DFT results

Calculations on ScRh4B4 in P42/nmc with r²SCAN yield an optical absorption per unit volume of a small spherical particle in water between 400 and 700 nm of 13 μm²/μm³ and an optical absorption per unit volume of a small spherical particle in water between 700 and 1350 nm of 5.2 μm²/μm³.

With r²SCAN+rVV10, we obtain for portlandite CaH2O2 a magnitude of the O quadrupole coupling constant of 7.90 MHz, a highest-frequency O NQR line of 2.37 MHz, an EFG V_zz (H) of 4.47 ×10²¹ V/m², a H quadrupolar asymmetry parameter η_Q of 0.00, a magnitude of the H quadrupole coupling constant of 0.309 MHz and a highest-frequency H NQR line of 0.232 MHz.